First-principles data

C in Fd-3m, pair made of a silicon substitutional and a carbon vacancy (Si<sub>C</sub>–V<sub>C</sub>), charge 0, spin 1, about D3d symmetry, nucleus: C with 4 C at 1.54 to 1.56 Å, 2.49 Å from the atom with the most spin, mean of 6 alike; HSE06; isotropic ¹³C hyperfine coupling a 3.69 MHz; axial ¹³C hyperfine coupling b (A∥ = a + 2b) 1.11 MHz; net spin on the atom (in its Voronoi cell) 0.015 electrons; net s spin on the atom (in its PAW sphere) 0.001 electrons; net p spin on the atom (in its PAW sphere) 0.011 electrons
gaseous MoCl4(thf)2, name: tetrachlorobis(tetrahydrofuran)molybdenum; binary-encounter-Bethe (BEB) theory on Hartree-Fock orbitals with an ωB97M-V threshold (remark: not checked against measurements; its ionization threshold is unsure); electron-impact ionization rate coefficient (Maxwellian electrons, kT = 2 eV) 8.3e-16 m³/s; electron-impact ionization rate coefficient (Maxwellian electrons, kT = 3 eV) 7e-15 m³/s; electron-impact ionization rate coefficient (Maxwellian electrons, kT = 5 eV) 4.7e-14 m³/s; electron-impact ionization rate coefficient (Maxwellian electrons, kT = 10 eV) 2.6e-13 m³/s